Calculated properties

1. NaMoSO in R3m, (11-20) surface plane, 7.6 Å thick: r2SCAN+rVV10 E_vac − EF 2.74 eV
2. HfTi2V2N5 in Immm, (001) surface, 15.0 Å film: DFT-PBE (remark: doubtful: it includes the strain energy of another functional's geometry) specific surface energy 2.56 J/m²
3. zirconia in Pnma, (010) surface plane, 6.8 Å thick: DFT-PBEsol average nearest-neighbour interatomic distance 2.019 Å, extent of the slab's atomic coordinates along the surface normal 5.275 Å, minimum interatomic distance 1.968 Å
4. cadmium chloride in Pnnm, (001) surface plane, 9.7 Å thick: DFT-r2SCAN specific surface energy 0.39 J/m²
5. Co2IrNiSi4 in Pm: DFT-PBEsol calculated band gap 0.00 eV
6. β-magnesium chloride in P-3m1, nanosheet, 4 monolayers: r2SCAN+D3(BJ) E_vac − E_CBM 1.86 eV
7. Ga3Al2N5 in R3m, neutral Al vacancy (site 2 of 2), 40-atom cell: DFT-r2SCAN (remark: doubtful: two programs disagree under PBEsol) total spin moment per cell 3 μ_B
8. lanthanum copper oxyselenide in P4/nmm: DFT-PBE calculated min. direct gap 1.479 eV; vs experiment: band gap = 2.8 eV (ZrCuSiAs type)
9. MoSTe in Cm: PBE0@PBE calculated min. direct gap 2.138 eV
10. TiMoSe4 in P-6m2, neutral Ti-site vacancy (VTi), 24 atoms per supercell: PBE+D3(BJ) (remark: doubtful) DOS within ~0.4 eV of EF 0.277 states/eV per atom
11. TaW3CN3 in P3m1: revPBE+SOC calculated band gap 0.00 eV
12. In2TeS in Pmn2_1, (100) surface plane, 6.3 Å thick: PW91 ionization potential 4.89 eV